{"compound": "NiGaF₆", "space_group": "R3̄, rhombohedral", "method": "WC", "remark": "doubtful: it includes the strain energy of another functional's geometry", "E_f [eV/atom]": -2.06}
{"compound": "ZrMoC", "space_group": "P31m", "method": "PET-OMat-S (machine-learned potential)", "E_f [eV/atom]": -0.41}